Crystal  Symmetry  Method  Formation enthalpy [eV/atom]
Na2BeGeS4  No. 82  r²SCAN  -1.1
Ag2SbTe  No. 187  r²SCAN  0.1